Calculated properties

crystal & symmetry & system & theory & remark & result & experiment \\
\hline
ZnNaP & P-6m2 & - & DFT-PBEsol & doubtful & mean electronic relative permittivity 9.023; long-wavelength refractive index (mean over directions) 3.004 & - \\
Ni$_{2}$Nb & I4/mmm & - & DFT-PBEsol & - & elastic constant C13 152.5 GPa; elastic constant C33 397.0 GPa; elastic constant C44 79.57 GPa; Poisson's ratio (Hill average) 0.364 & - \\
Y4Rh3Pd & P4/mmm & - & PET-OMat-S (machine-learned potential) & - & volume 20.6 Å³ per atom & - \\
rhombohedral SrYB2O6 & No. 148 & - & MACE-MPA-0 (machine-learned potential) & - & lowest optical phonon at the zone centre (negative if imaginary) 78.17 cm⁻¹ & - \\
rutile TiO$_{2}$ & P4$_{2}$/mnm & - & r2SCAN+D3(BJ)-ATM & - & lowest optical phonon at the zone centre (negative if imaginary) 85.00 cm⁻¹; mean electronic relative permittivity 6.992; long-wavelength refractive index (mean over directions) 2.644; birefringence (extraordinary less ordinary index) 0.224 & electronic permittivity 7.37 (rutile, weighted mean over directions), refractive index 2.71 (rutile, pigment), size of the birefringence 0.287 (rutile, at 589 nm) \\
Bi$_{3}$Pd$_{2}$Fe$_{2}$Zr$_{4}$Sb & C2 & - & DFT-PBEsol & - & hole mass (harmonic mean over directions) 1.272 m_e; shear modulus (Hill average) 57.71 GPa; Young's modulus (Hill average) 150.8 GPa; Poisson's ratio (Hill average) 0.306; longitudinal speed of sound in a polycrystal 4.610 km/s & - \\
LaCsSe$_{2}$ & P-3m1 & in the CsYSe$_{2}$ lattice & DFT-r2SCAN & - & calculated smallest direct gap 2.596 eV & - \\
VKF$_{2}$Cl$_{2}$ & P4/mmm & - & DFT-PBEsol & - & volume 19.8 Å³ per atom & - \\
RbAgH2I4 & I222 & - & optB88-vdW & - & calculated band gap 2.81 eV & - \\
Sc4Ga2N & I4/mmm & - & DFT-PBEsol & - & formation energy -0.96 eV per atom & - \\
GaInSe2 & R3m & - & PET-MAD-S 1.6 (machine-learned potential) & without LO-TO splitting & highest zone-center phonon frequency 185 cm⁻¹ & - \\
InScLa & P4/nmm & - & DFT-PBEsol & - & resistivity times mean free path, ρλ (in the basal plane) 17.77 10⁻¹⁶ Ω m²; resistivity times mean free path, ρλ (along c) 10.18 10⁻¹⁶ Ω m²; Poisson's ratio (Hill average) 0.427 & - \\
GaNi$_{2}$La & P6$_{3}$/mmc & - & DFT-r2SCAN & - & resistivity from phonons at 300 K (in the basal plane) 24.29 μΩ cm; resistivity from phonons at 300 K (along c) 55.26 μΩ cm; electron-phonon coupling constant λ 0.546; electrons' mean free path at 300 K 4.082 nm & - \\
InCoIrSc & F-43m & - & OFR2 & - & formation energy -0.48 eV per atom & - \\
Ti$_{3}$W$_{4}$ & R3m & - & EAM (force field) & - & shear modulus (Hill average) 93.78 GPa; Young's modulus (Hill average) 243.6 GPa; elastic constant C11 348.9 GPa; elastic constant C12 142.3 GPa; elastic constant C13 118.7 GPa; elastic constant C33 356.9 GPa & - \\
CsK2InCl4 & P2/m & - & DFT-PBEsol & - & elastic Debye temperature 171.7 K & - \\
SrCaAuBi & F-43m & - & rSCAN & - & volume 29.6 Å³ per atom & - \\
Ir$_{3}$Co$_{2}$Ti$_{3}$ & P-62m & ε = -3.6% along [0001], all other strain components zero & DFT-PBEsol & - & density of states within about 0.2 eV of the Fermi level 0.954 states/eV per atom; energy relative to the unstrained cell 19.86 meV/atom; uniaxial stress, positive in tension -13.70 GPa & - \\
Al$_{5}$P$_{3}$AsSb & R3m & in the Ga$_{5}$P$_{3}$AsSb lattice & MACE-MPA-0 (machine-learned potential) & - & lowest optical phonon at the zone centre (negative if imaginary) 50.83 cm⁻¹ & - \\
Zr6PtSb2 & P-62m & +1.2% biaxial strain in the (11-20) plane & DFT-r2SCAN & - & lattice constant a 7.901 Å; lattice constant c 3.759 Å; density 8.145 g/cm³; mean distance to the nearest neighbour 2.880 Å; shortest distance from Sb to its first shell of neighbours 2.987 Å; longest distance from Sb to its first shell of neighbours 3.055 Å & - \\
Cu$_{3}$KO$_{2}$ & P2 & - & r2SCAN+rVV10 & - & calculated smallest direct gap 1.255 eV & - \\
V$_{2}$Nb$_{2}$TaN$_{5}$ & P3m1 & - & DFT-PBEsol & - & density of states within about 0.2 eV of the Fermi level 0.150 states/eV per atom; shear modulus (Hill average) 239.4 GPa; Young's modulus (Hill average) 582.7 GPa; elastic constant C11 617.6 GPa; elastic constant C12 207.8 GPa; elastic constant C13 151.0 GPa & - \\
SnAgNaMgS$_{4}$ & I-4 & - & vdW-DF-cx & - & volume 25.1 Å³ per atom & - \\
tetragonal scheelite BiVO4 & I41/a & +2% biaxial strain in the (001) plane, other dimensions held & DFT-PBEsol & - & static dielectric constant 125.4 & unstrained BiVO4 (monoclinic scheelite): static permittivity 68 (ceramic, at microwave frequency) \\